{"formula": "Ca7Pd2Au2", "sg": "Imm2", "xc": "r2SCAN", "crystal density [g cm⁻³]": 4.83, "decomposition energy (negative if stable) [meV per atom]": 19, "crystal binding energy relative to isolated atoms [eV atom⁻¹]": 3.31, "density of states at the Fermi level [per eV per atom]": 0.45}
{"formula": "Pb2V3O9", "sg": "Cc", "xc": "r2SCAN+U", "crystal density [g cm⁻³]": 6.17, "decomposition energy (negative if stable) [meV per atom]": 5}
{"formula": "stillwellite-type BaBPO5", "xc": "r2SCAN", "crystal density [g cm⁻³]": 4.18, "decomposition energy (negative if stable) [meV per atom]": -24, "crystal binding energy relative to isolated atoms [eV atom⁻¹]": 6.13}
{"formula": "TcP3", "sg": "Pnma", "xc": "r2SCAN", "crystal density [g cm⁻³]": 5.14, "decomposition energy (negative if stable) [meV per atom]": -3, "crystal binding energy relative to isolated atoms [eV atom⁻¹]": 4.63}
{"formula": "η-Hf3N2", "sg": "R-3m", "xc": "r2SCAN", "crystal density [g cm⁻³]": 13.50, "decomposition energy (negative if stable) [meV per atom]": -28, "crystal binding energy relative to isolated atoms [eV atom⁻¹]": 7.34, "density of states at the Fermi level [per eV per atom]": 0.251}
{"formula": "Sc2IrGa", "sg": "P4/mmm", "xc": "r2SCAN", "crystal density [g cm⁻³]": 8.29, "decomposition energy (negative if stable) [meV per atom]": 15, "crystal binding energy relative to isolated atoms [eV atom⁻¹]": 5.39, "density of states at the Fermi level [per eV per atom]": 0.54}
{"formula": "Ho6Tl2C", "sg": "Fm-3m", "xc": "r2SCAN", "crystal density [g cm⁻³]": 10.31, "decomposition energy (negative if stable) [meV per atom]": 25, "density of states at the Fermi level [per eV per atom]": 0.60}
{"formula": "Ca4GaSi3", "sg": "Pmm2", "xc": "r2SCAN+rVV10", "crystal density [g cm⁻³]": 2.70, "decomposition energy (negative if stable) [meV per atom]": -2, "crystal binding energy relative to isolated atoms [eV atom⁻¹]": 3.91, "density of states at the Fermi level [per eV per atom]": 0.22}